First-principles data

compound; system; method; remark; O K-edge XAS onset energy averaged over 17 sites (at a cross section of 0.25 Mb, broadened by 1 eV, aligned to the experimental ZnO peak) [eV]; lower end of the range of oxygen K-edge onsets across 17 sites (defined at 0.25 Mb, 1 eV spectral broadening, energy axis calibrated with the measured ZnO peak) [eV]; highest O K-edge XAS onset energy among 17 sites (at a cross section of 0.25 Mb, broadened by 1 eV, aligned to the experimental ZnO peak) [eV]; 1σ scatter of the O K-edge XAS onset over 17 sites [eV]; mean O K-edge leading-edge position at 0.25 Mb for the 4 sites with 1 In and 2 Ga in the first coordination shell (1 eV broadening, calibrated to the experimental ZnO peak position) [eV]; O K-edge onset for O bonded to 1 In + 1 Ga + 1 Zn (σ = 0.25 Mb, 1 eV broadening, calibrated to expt. ZnO peak, avg. of 3 sites) [eV]
low-density amorphous structure of InGaZnO4 at 5.24 grams per cubic centimetre; O atom (of those within 4 Å) whose 1s level changes most at an O vacancy (charge 0); r2SCAN with half a core hole; "such values missed their lab check; a learned potential made the glass; some sites include a lasting rearrangement of the glass"; 531.68; 530.64; 532.53; 0.60; 531.75; 531.59